Computed values

## gaseous Co(CH3N(CH3)CH2CHN(CH3)CH3)Cl2
ωB97M-V//ωB97X-D3(BJ) results
remark: spin-contaminated
energy of the quintet relative to the triplet: 20.2 kJ/mol

## clean NiSi(010) surface (indexed in Pnma with b as the shortest axis), Si atom (bonded to 3 C and Cl) of intact adsorbed SiMe3Cl, coverage 0.89 per nm²
r2SCAN on r2SCAN+rVV10 geometries results
remark: the thin slab distorts; the surface is metastable, as it has a lower form; at best metastable, as a reacted form is lower
ground-state Bader charge of Si: 2.79 e

## gaseous Zr(NHMe)(OMe)3, name: trimethoxo(methylamido)zirconium
ωB97M-V//ωB97X-D3(BJ) results
cation relaxation energy (E_relaxed − E_neutral geometry): -0.69 eV

## tetragonal-phase (P4mm) PbTiO3(001) with SrO-terminated SrRuO3(001) top and bottom contacts shorted together, 17 cation planes thick, ending in TiO2, at -1% biaxial strain, cubic perovskite SrRuO3 strained to fit the film, abrupt single-domain model, planes counted from the interface that the polarization points away from
r2SCAN+rVV10 results
remark: not checked against measurements
avg. cation Bader charge, cation plane no. 1: 2.31 e
avg. cation Bader charge, cation plane no. 2: 1.44 e
avg. cation Bader charge, cation plane no. 3: 2.31 e
avg. cation Bader charge, cation plane no. 4: 1.44 e
avg. cation Bader charge, cation plane no. 5: 2.31 e
avg. cation Bader charge, cation plane no. 6: 1.44 e

## vacancy-compensated La-doped Pca2₁ HfO2, La on 6.25% of cation sites and vacancies on 1.56% of O sites, (111) film at -2% biaxial strain, one quasi-random Hf30La2O63 cell, single domain, axis 1 the long one and 3 along the polarization as counted from fluorite
GGA-PBEsol results
remark: not checked against measurements
elastic stiffness C44: 88 GPa
elastic stiffness C55: 79 GPa
elastic stiffness C66: 115 GPa

## β-Si3N4(0001) (6.0 NH2/nm², 6.0 NH/nm²), C atom (in C6H16HfN2; bonded to 3 H and C; one of 2 alike) of the adsorbed product of the step N-H* + N-Hf(NEtMe)3* → (N)2Hf(NEtMe)2* + HNEtMe (earlier: Hf(NEtMe)4 binds at N-H and loses NEtMe as HNEtMe), coverage 0.67 per nm²
r2SCAN+rVV10 results
remark: the product may have lower forms
C-H bond distance: 1.09 Å
carbon–carbon bond length: 1.53 Å
height h above the top non-H atom of the adsorbate-free slab: 3.1 Å

## Al(CH3)2 adsorbed on Ru(10-11)
r2SCAN+rVV10//rev-vdW-DF2 results
remark: the same calculation in rev-vdW-DF2 missed its lab check; some starts fell apart, so it may be short-lived
formation energy relative to Al(s), CH4(g) and H2(g): -0.89 eV

## the gas-phase dissociation ZrOBr2 → ZrBr2 + O
CCSD(T)//ωB97X-D3(BJ) results
remark: not checked against measurements
bond strength (BDE, 0 K): 7.73 eV